Computed values

## LiRh2Ti (P4/mmm)
hybrid DFT (HSE06) results
elastic constant C13: 80.79 GPa
elastic constant C33: 236.5 GPa
elastic constant C44: 56.39 GPa
Poisson's ratio (Hill average): 0.298
longitudinal speed of sound in a polycrystal: 5.469 km/s
transverse speed of sound in a polycrystal: 2.932 km/s